Computed values

compound  case  theory  Al-O distance (bond to the leaving group) [Å]  Al-Cl distance (new bond) [Å]  angle between the new bond and the bond to the leaving group [degrees]
intermediate state in Al-O bond cleavage by Cl⁻(aq) in Al₂O₃ modeled as the cluster Al(OH)₂(H₂O)-OAl(OH)₂(H₂O)  3 further explicit waters, etchant at 1 mol/L, a path on which the metal first binds the new group; at this point: with the bond whole and a new group other than water on the metal  B3LYP-D4/C-PCM  1.795  2.185  107